DFT results

1. TaPd2 (Immm): SevenNet-l3i5 (machine-learned potential) wavenumber of the lowest-lying optical phonon at the Brillouin zone centre (negative if imaginary) 97.19 cm-1
2. Al₃PAsSb (No. 8): r²SCAN calculated direct gap Eg,dir 1.159 eV
3. Ga5Al2As4Sb3 (R3m): r²SCAN V/N 25 Å³/atom
4. GaAlN₂ (No. 129), P = 2.5 GPa: SG4 calculated direct gap Eg,dir 2.375 eV